Computed values

r2SCAN molecular dynamics run on non-crystalline SiO₂ with OH, rearranged, then with added HF at an areal density of 0.7 nm⁻², recoil ejection of SiF(OH) from the surface, COM kick to SiF(OH) along the outward normal, E_recoil = 15.68 eV, 2 Si-O bonds to slab, group's Si at depth 2.58 Å from topmost atom, A_cell = 1.45 nm², T = 0 K, one run (remark: a learned potential made the glass) finished: potential energy change at 7.88 fs = 2.37 eV, potential energy change at 17.37 fs = 5.76 eV, potential energy change at 29.22 fs = 8.55 eV, potential energy change at 46.73 fs = 10.25 eV, potential energy change at 75.65 fs = 11.94 eV, potential energy change at 110.39 fs = 11.44 eV
r2SCAN molecular dynamics run on adsorbate-free buckled-dimer Si(100)-p(2×2) surface, one impact of a neutral 50 eV Ar atom, incident at 55° from the normal, on a line that passes 1.52 Å from Si 0.7 Å below the top and 1.34 Å from Si 1.4 Å below the top, slab at 0 K, depths below the host's highest atom, negative above it (remark: one trajectory, not a mean) finished: potential energy change at 290.8 fs = 14.54 eV, potential energy change at 332.8 fs = 14.16 eV
r2SCAN molecular dynamics run on initially bare Cu(111), then modified (added H: 9.1 per nm²), recoil ejection of CuH from the surface, kick along the outward normal to the group CuH as a whole with ligands that it shared with its neighbours, which has 9 Cu-Cu, 1 Cu-H and 2 H-Cu bonds to the surface and whose Cu lies 0.93 Å below the highest atom, 0.66 nm² cell at 0 K, one trajectory after a recoil of 5.359 eV finished: potential energy change at 13.99 fs = 0.30 eV, potential energy change at 27.11 fs = 0.79 eV, potential energy change at 40.23 fs = 1.44 eV, potential energy change at 55.63 fs = 2.32 eV, potential energy change at 75.43 fs = 3.41 eV, potential energy change at 99.63 fs = 4.33 eV
r2SCAN molecular dynamics run on initially clean Al(100) surface with F at a coverage of 12.6 × 10¹⁴ cm⁻², recoil ejection of AlF from the surface, kick along the outward normal to the group AlF as a whole with ligands that it shared with its neighbours, which has 5 Al-F, 2 Al-Al and 1 F-Al bonds to the surface and whose Al lies 1.16 Å below the highest atom, 1.27 nm² cell at 0 K, one trajectory after a recoil of 13.35 eV finished: potential energy change at 72.1 fs = 6.18 eV, potential energy change at 87.09 fs = 7.04 eV, potential energy change at 107.18 fs = 8.97 eV, potential energy change at 141.3 fs = 9.48 eV